First-principles data

Task: estimate the r2SCAN+rVV10 result for the Wulff shape of non-polar orthorhombic (Pbcn) HfO2 (with water at a chemical potential of -1.0 eV from a free molecule's energy at 0 K, built from the faces (001), (010), (011), (100), (101), (110), (111)) (remark: not checked against measurements).
Answer: fraction of the total facet area that is (110) 36 %, fraction of the total facet area that is (111) 27 %, fraction of the total facet area that is (010) 5 % and fraction of the total facet area that is (011) 6 %